Simulation summary

crystal	space group	system	theory	remark	result
tetragonal Ge1 Zr2	P4/nmm, #129	-	r2SCAN	-	elastic modulus C33 270.2 GPa; elastic modulus C44 71.43 GPa; Voigt-Reuss-Hill Poisson ratio ν_VRH 0.283; polycrystalline P-wave velocity 5.360 km/s; transverse acoustic velocity vT in polycrystalline form 2.949 km/s; Debye temperature ΘD from the average sound velocity 359.6 K
tetragonal Al1 Co2 Ga1 Hf2 Ir2	P-4m2, #115	-1.6% biaxial strain in the (001) plane	PBEsol	doubtful	magnetic moment per atom 0.21 μ_B/atom